Simulation summary

Task: estimate the DFT-r2SCAN result for neutral V_Zn (9-fold site) in Y3Zn4Al7 in P-1 (28-atom cell, chemical potentials of the pure elements).
Answer: formation energy 1.25 eV

Task: estimate the DFT-HSE06 result for a neutral Bi vacancy in Sr4Bi2Sb in I-42d (28-atom cell, from the pure elements) (remark: doubtful: it includes the strain energy of another functional's geometry).
Answer: formation energy 0.08 eV

Task: estimate the DFT-HSE06 result for neutral V_S (site 1 of 7) in CdZn7S7Se in Pm (32-atom cell, chemical potentials of the pure elements).
Answer: formation energy 4.07 eV

Task: estimate the DFT-r2SCAN result for a neutral Al vacancy (9-fold site) in CaAu3Al7 in R-3c (44-atom cell, from the pure elements).
Answer: formation energy 2.06 eV

Task: estimate the DFT-PBEsol result for neutral Ga_In (site 3 of 4) in In9GaSn2 in P4/mmm (24-atom cell, chemical potentials of the pure elements).
Answer: formation energy 0.11 eV

Q: What does SevenNet-l3i5+D3(BJ) (machine-learned potential) give for a neutral Ti vacancy in TiAl2Cl8 in C2/c (44-atom cell, from the pure elements)?
A: The formation energy is 0.37 eV.

Task: estimate the DFT-r2SCAN result for neutral V_Sn (site 3 of 3) in La2Ir3PtSn4 in P-4m2 (30-atom cell, chemical potentials of the pure elements).
Answer: formation energy 2.55 eV

Task: estimate the DFT-HSE06 result for neutral V_N (site 2 of 2) in Ga4N3P in Pmn2_1 (32-atom cell, chemical potentials of the pure elements) (remark: doubtful: it includes the strain energy of another functional's geometry).
Answer: formation energy 2.82 eV

Task: estimate the DFT-PBEsol result for neutral Cd_i in Cd5Hg2ZnS8 in P1 (32-atom cell, chemical potentials of the pure elements).
Answer: formation energy 0.88 eV

Task: estimate the SevenNet-0 (machine-learned potential) result for neutral Cu_i in SrCu12 in C2/m (26-atom simulation cell, Cu-rich chemical potentials).
Answer: formation energy 1.24 eV

Task: estimate the DFT-r2SCAN result for neutral Cu_i in CsAgCl2 in P4/nmm (32-atom cell, chemical potentials of the pure elements).
Answer: formation energy 3.12 eV

Task: estimate the MACE-MPA-0 (machine-learned potential) result for a neutral Ba vacancy in BaRhPtIn2 in P4/nmm (30-atom cell, from the pure elements).
Answer: formation energy 3.18 eV